Simulation summary

a-InGaZnO (In:Ga:Zn = 1:3:2), H atom (neighbours Ga at 1.72 Å (which has 3 O), In at 1.83 Å (4 O); nearest O at 2.65 and 2.75 Å) at an O vacancy holding one H (charge -1; as H on metal; the missing O was bonded to 2 In, 1 Ga and 1 Zn; nearest metals Ga at 1.8 Å, In at 1.9 Å, Zn at 2.6 Å, In at 3.0 Å and Ga at 3.6 Å) by DFT-r2SCAN (remark: such values missed their lab check, which had only other elements; a learned potential made the glass; it may ionize in a larger cell; metals trap two of the electrons, and in HSE06 such forms are almost never as stable as charge +1) => quadrupole coupling C_Q of ²H 0.065 MHz, field-gradient asymmetry η 0.36
low-density a-InGaZnO4 (ρ = 5.53 g/cm³), H atom (of a hydroxyl; nearest O at 0.970 and 2.29 Å; its O has Zn at 2.09 Å (which has 4 O), In at 2.11 Å (5 O), In at 2.27 Å (5 O)) at an O vacancy holding two H (charge +2; as one H on metal and a hydroxyl; the missing O was bonded to 1 In, 1 Ga and 1 Zn; nearest metals Zn at 1.9 Å, In at 2.1 Å, Ga at 2.7 Å, Zn at 3.4 Å and Zn at 3.4 Å) by DFT-r2SCAN (remark: such values missed their lab check, which had only other elements; a learned potential made the glass) => quadrupole coupling C_Q of ²H 0.286 MHz, field-gradient asymmetry η 0.04
a-Ga-Zn-O (cation ratio Ga:Zn = 1:1), H atom (of a hydroxyl; nearest O at 0.977 and 1.91 Å; its O has Ga at 1.85 Å (which has 4 O), Zn at 2.03 Å (4 O), Zn at 2.47 Å (3 O)) at interstitial H (charge -1; as a hydroxyl; nearest metals Ga at 2.5 Å, Ga at 2.5 Å, Zn at 2.5 Å, Zn at 2.6 Å and Zn at 2.8 Å) by LAK on r2SCAN geometries (remark: such values missed their lab check, which had only other elements; a learned potential made the glass; metals trap two of the electrons, and in HSE06 such forms are almost never as stable as charge +1) => quadrupole coupling C_Q of ²H 0.247 MHz, field-gradient asymmetry η 0.05
amorphous In-Ga oxide (In:Ga = 1:5), H atom (of a hydroxyl; nearest O at 0.967 and 2.27 Å; its O has Ga at 1.89 Å (which has 4 O), Ga at 2.00 Å (5 O)) at interstitial H (charge +1; as a hydroxyl; nearest metals Ga at 2.5 Å, Ga at 2.5 Å, Ga at 2.7 Å, Ga at 2.8 Å and Ga at 3.1 Å) by LAK on r2SCAN geometries (remark: such values missed their lab check, which had only other elements; a learned potential made the glass) => quadrupole coupling C_Q of ²H 0.291 MHz, field-gradient asymmetry η 0.07
amorphous In-Ga-Zn oxide (In:Ga:Zn = 2:1:1), H atom (of a hydroxyl; nearest O at 1.043 and 1.45 Å; its O has Ga at 2.02 Å (which has 3 O), In at 2.19 Å (5 O), In at 2.29 Å (7 O)) at interstitial H (charge -1; as a hydroxyl; nearest metals Ga at 2.4 Å, In at 2.7 Å, In at 2.7 Å, In at 2.8 Å and In at 2.8 Å) by DFT-r2SCAN (remark: such values missed their lab check, which had only other elements; a learned potential made the glass; metals trap two of the electrons, and in HSE06 such forms are almost never as stable as charge +1) => quadrupole coupling C_Q of ²H 0.114 MHz, field-gradient asymmetry η 0.05
amorphous In2O3, H atom (neighbours In at 1.89 Å (which has 4 O), In at 1.92 Å (4 O); nearest O at 2.69 and 2.77 Å) at an O vacancy holding two H (charge 0; as two H on metals; the missing O was bonded to 4 In; nearest metals In at 2.1 Å, In at 2.4 Å, In at 2.7 Å, In at 2.8 Å and In at 3.5 Å) by HSE06 on r2SCAN geometries (remark: such values missed their lab check, which had only other elements; a learned potential made the glass; includes a lasting rearrangement of the glass) => quadrupole coupling C_Q of ²H 0.051 MHz, field-gradient asymmetry η 0.51
a-In-Ga-O (cation ratio In:Ga = 3:1), H atom (of a hydroxyl; nearest O at 0.969 and 2.38 Å; its O has Ga at 1.92 Å (which has 4 O), Ga at 2.22 Å (5 O), In at 2.47 Å (4 O)) at interstitial H (charge -1; as a hydroxyl; nearest metals Ga at 2.4 Å, Ga at 2.5 Å, In at 2.7 Å, Ga at 2.8 Å and In at 3.0 Å) by LAK on r2SCAN geometries (remark: such values missed their lab check, which had only other elements; a learned potential made the glass; it may ionize in a larger cell; metals trap two of the electrons, and in HSE06 such forms are almost never as stable as charge +1; includes a lasting rearrangement of the glass) => quadrupole coupling C_Q of ²H 0.296 MHz, field-gradient asymmetry η 0.01
a-InGaZnO (In:Ga:Zn = 2:1:2), H atom (neighbours Ga at 1.69 Å (which has 4 O), Zn at 1.69 Å (4 O); nearest O at 2.53 and 2.72 Å) at an O vacancy holding two H (charge 0; as two H on metals; the missing O was bonded to 2 In, 1 Ga and 1 Zn; nearest metals Zn at 1.9 Å, In at 2.2 Å, Ga at 2.3 Å, In at 2.6 Å and Zn at 3.1 Å) by HSE06 on r2SCAN geometries (remark: such values missed their lab check, which had only other elements; a learned potential made the glass; includes a lasting rearrangement of the glass) => quadrupole coupling C_Q of ²H 0.084 MHz, field-gradient asymmetry η 0.13
a-InGaZnO (In:Ga:Zn = 3:1:1), H atom (neighbours Ga at 1.66 Å (which has 4 O), In at 2.03 Å (4 O), In at 2.37 Å (5 O); nearest O at 2.18 and 2.44 Å) at an O vacancy holding one H (charge -1; as H on metal; the missing O was bonded to 3 In and 1 Ga; nearest metals Ga at 1.4 Å, In at 2.0 Å, In at 2.5 Å, In at 3.6 Å and Ga at 3.9 Å) by LAK on r2SCAN geometries (remark: such values missed their lab check, which had only other elements; a learned potential made the glass; metals trap two of the electrons, and in HSE06 such forms are almost never as stable as charge +1) => quadrupole coupling C_Q of ²H 0.043 MHz, field-gradient asymmetry η 0.52
a-InGaZnO (In:Ga:Zn = 3:1:2), H atom (of a hydroxyl; nearest O at 0.985 and 1.86 Å; its O has Zn at 2.02 Å (which has 4 O), In at 2.24 Å (5 O)) at interstitial H (charge -1; as a hydroxyl; nearest metals Zn at 2.4 Å, Zn at 2.4 Å, Zn at 2.6 Å, In at 2.6 Å and In at 2.7 Å) by HSE06 on r2SCAN geometries (remark: such values missed their lab check, which had only other elements; a learned potential made the glass; it may ionize in a larger cell; metals trap two of the electrons, and in HSE06 such forms are almost never as stable as charge +1) => quadrupole coupling C_Q of ²H 0.242 MHz, field-gradient asymmetry η 0.04
a-InGaZnO (In:Ga:Zn = 4:1:1), H atom (neighbours In at 1.75 Å (which has 5 O), In at 2.05 Å (6 O); nearest O at 2.25 and 2.54 Å) at interstitial H (charge -1; as H on metal; nearest metals In at 1.7 Å, In at 2.1 Å, In at 3.1 Å, Ga at 3.2 Å and Ga at 3.4 Å) by HSE06 on r2SCAN geometries (remark: such values missed their lab check, which had only other elements; a learned potential made the glass; usually not the lowest form at this charge) => quadrupole coupling C_Q of ²H 0.075 MHz, field-gradient asymmetry η 0.16
a-Ga-Zn-O (cation ratio Ga:Zn = 5:1), H atom (of a hydroxyl; nearest O at 0.964 and 2.08 Å; its O has Ga at 1.88 Å (which has 5 O), Zn at 2.20 Å (5 O)) at interstitial H (charge -1; as a hydroxyl; nearest metals Ga at 2.6 Å, Zn at 2.7 Å, Ga at 3.1 Å, Ga at 3.2 Å and Ga at 3.3 Å) by LAK on r2SCAN geometries (remark: such values missed their lab check, which had only other elements; a learned potential made the glass; metals trap two of the electrons, and in HSE06 such forms are almost never as stable as charge +1; includes a lasting rearrangement of the glass) => quadrupole coupling C_Q of ²H 0.301 MHz, field-gradient asymmetry η 0.02
a-In-Ga-O (cation ratio In:Ga = 1:2), H atom (neighbours Ga at 1.55 Å (which has 3 O); nearest O at 2.55 and 2.68 Å) at interstitial H (charge -1; as H on metal; nearest metals Ga at 1.5 Å, In at 3.0 Å, In at 3.0 Å, Ga at 3.1 Å and Ga at 3.2 Å) by DFT-r2SCAN (remark: such values missed their lab check, which had only other elements; a learned potential made the glass; usually not the lowest form at this charge) => quadrupole coupling C_Q of ²H 0.082 MHz, field-gradient asymmetry η 0.03
amorphous In-Ga-Zn oxide (In:Ga:Zn = 10:1:1), H atom (neighbours In at 1.84 Å (which has 5 O), In at 2.01 Å (3 O); nearest O at 2.69 and 2.73 Å) at an O vacancy holding two H (charge 0; as two H on metals; the missing O was bonded to 3 In; nearest metals In at 1.7 Å, In at 2.3 Å, In at 2.3 Å, In at 3.1 Å and In at 3.6 Å) by LAK on r2SCAN geometries (remark: such values missed their lab check, which had only other elements; a learned potential made the glass) => quadrupole coupling C_Q of ²H 0.052 MHz, field-gradient asymmetry η 0.37
a-InGaZnO (In:Ga:Zn = 1:2:1), H atom (of a hydroxyl; nearest O at 0.999 and 1.62 Å; its O has Ga at 1.89 Å (which has 4 O), Ga at 2.19 Å (5 O)) at an O vacancy holding two H (charge +2; as one H on metal and a hydroxyl; the missing O was bonded to 1 In, 2 Ga and 1 Zn; nearest metals Ga at 1.7 Å, Ga at 2.2 Å, In at 2.4 Å, Zn at 2.5 Å and Zn at 3.6 Å) by LAK on r2SCAN geometries (remark: such values missed their lab check, which had only other elements; a learned potential made the glass) => quadrupole coupling C_Q of ²H 0.189 MHz, field-gradient asymmetry η 0.14
amorphous In-Ga oxide (In:Ga = 1:1), H atom (neighbours Ga at 1.68 Å (which has 4 O), In at 1.92 Å (5 O); nearest O at 2.63 and 2.65 Å) at an O vacancy holding one H (charge +1; as H on metal; the missing O was bonded to 1 In and 3 Ga; nearest metals Ga at 1.8 Å, In at 2.0 Å, Ga at 2.5 Å, Ga at 2.7 Å and Ga at 3.0 Å) by LAK on r2SCAN geometries (remark: such values missed their lab check, which had only other elements; a learned potential made the glass) => quadrupole coupling C_Q of ²H 0.083 MHz, field-gradient asymmetry η 0.04
a-InGaZnO (In:Ga:Zn = 2:3:1), H atom (of a hydroxyl; nearest O at 0.969 and 1.94 Å; its O has Ga at 2.05 Å (which has 5 O), Ga at 2.09 Å (6 O), In at 2.38 Å (5 O)) at interstitial H (charge -1; as a hydroxyl; nearest metals Ga at 2.3 Å, Ga at 2.4 Å, Ga at 2.5 Å, In at 2.5 Å and In at 2.8 Å) by DFT-r2SCAN (remark: such values missed their lab check, which had only other elements; a learned potential made the glass; it may ionize in a larger cell; metals trap two of the electrons, and in HSE06 such forms are almost never as stable as charge +1) => quadrupole coupling C_Q of ²H 0.279 MHz, field-gradient asymmetry η 0.02
amorphous In-Ga-Zn oxide (In:Ga:Zn = 4:2:3), H atom (neighbours In at 1.82 Å (which has 4 O); nearest O at 2.65 and 2.69 Å) at interstitial H (charge -1; as H on metal; nearest metals In at 1.8 Å, Ga at 2.3 Å, Ga at 2.7 Å, Zn at 2.8 Å and Zn at 3.0 Å) by DFT-r2SCAN (remark: such values missed their lab check, which had only other elements; a learned potential made the glass; usually not the lowest form at this charge) => quadrupole coupling C_Q of ²H 0.046 MHz, field-gradient asymmetry η 0.15
a-InGaZnO (In:Ga:Zn = 5:1:6), H atom (of a hydroxyl; nearest O at 0.974 and 2.27 Å; its O has Zn at 2.05 Å (which has 4 O), In at 2.15 Å (4 O), Zn at 2.24 Å (5 O)) at interstitial H (charge -1; as a hydroxyl; nearest metals Zn at 2.4 Å, Zn at 2.5 Å, In at 2.5 Å, Zn at 2.5 Å and In at 2.9 Å) by LAK on r2SCAN geometries (remark: such values missed their lab check, which had only other elements; a learned potential made the glass; metals trap two of the electrons, and in HSE06 such forms are almost never as stable as charge +1; includes a lasting rearrangement of the glass) => quadrupole coupling C_Q of ²H 0.272 MHz, field-gradient asymmetry η 0.04
a-InGaZnO (In:Ga:Zn = 2:2:1), H atom (of a hydroxyl; nearest O at 0.984 and 1.87 Å; its O has Ga at 1.94 Å (which has 4 O), In at 2.23 Å (6 O), In at 2.36 Å (6 O)) at interstitial H (charge -1; as a hydroxyl; nearest metals Ga at 2.6 Å, In at 2.6 Å, Ga at 2.6 Å, In at 2.7 Å and Ga at 3.1 Å) by HSE06 on r2SCAN geometries (remark: such values missed their lab check, which had only other elements; a learned potential made the glass; it may ionize in a larger cell; metals trap two of the electrons, and in HSE06 such forms are almost never as stable as charge +1) => quadrupole coupling C_Q of ²H 0.241 MHz, field-gradient asymmetry η 0.06
a-InGaZnO (In:Ga:Zn = 1:1:2), H atom (of a hydroxyl; nearest O at 0.967 and 2.64 Å; its O has Zn at 2.00 Å (which has 4 O), Zn at 2.04 Å (4 O), In at 2.39 Å (6 O); H at 2.10 Å) at an O vacancy holding two H (charge +2; as one H on metal and a hydroxyl; the missing O was bonded to 2 In and 2 Zn; nearest metals In at 2.0 Å, Zn at 2.5 Å, In at 2.8 Å, Zn at 3.1 Å and Zn at 3.5 Å) by LAK on r2SCAN geometries (remark: such values missed their lab check, which had only other elements; a learned potential made the glass) => quadrupole coupling C_Q of ²H 0.300 MHz, field-gradient asymmetry η 0.03
a-In-Zn-O (cation ratio In:Zn = 1:3), H atom (neighbours Zn at 1.62 Å (which has 3 O), Zn at 1.76 Å (3 O), In at 2.20 Å (5 O); nearest O at 2.49 and 2.53 Å) at interstitial H (charge -1; as H on metal; nearest metals Zn at 1.6 Å, Zn at 1.8 Å, In at 2.2 Å, Zn at 2.6 Å and Zn at 3.4 Å) by HSE06 on r2SCAN geometries (remark: such values missed their lab check, which had only other elements; a learned potential made the glass; usually not the lowest form at this charge; includes a lasting rearrangement of the glass) => quadrupole coupling C_Q of ²H 0.066 MHz, field-gradient asymmetry η 0.54
amorphous In-Ga-Zn oxide (In:Ga:Zn = 5:1:3), H atom (of a hydroxyl; nearest O at 0.973 and 2.54 Å; its O has In at 2.17 Å (which has 6 O), In at 2.24 Å (6 O), In at 2.34 Å (6 O); H at 1.79 Å) at an O vacancy holding two H (charge +2; as one H on metal and a hydroxyl; the missing O was bonded to 3 In and 1 Zn; nearest metals In at 2.0 Å, In at 2.5 Å, In at 2.6 Å, Zn at 2.6 Å and In at 3.6 Å) by HSE06 on r2SCAN geometries (remark: such values missed their lab check, which had only other elements; a learned potential made the glass) => quadrupole coupling C_Q of ²H 0.278 MHz, field-gradient asymmetry η 0.04
amorphous In-Ga-Zn oxide (In:Ga:Zn = 1:4:1), H atom (neighbours Ga at 1.57 Å (which has 4 O); nearest O at 2.56 and 2.74 Å; H at 2.10 Å) at an O vacancy holding two H (charge 0; as two H on metals; the missing O was bonded to 1 In and 2 Ga; nearest metals Ga at 2.1 Å, Ga at 2.4 Å, In at 2.5 Å, Ga at 2.9 Å and Ga at 3.3 Å) by LAK on r2SCAN geometries (remark: such values missed their lab check, which had only other elements; a learned potential made the glass) => quadrupole coupling C_Q of ²H 0.072 MHz, field-gradient asymmetry η 0.08